Calculated properties

HfZrTiSiO8 (I-4m2, tetragonal) by PBEsol (remark: doubtful: it includes the strain energy of another functional's geometry) => E_mix (ref. HfZrSi2O8 and HfZrTi2O8, both I-4m2) 8.073 meV/atom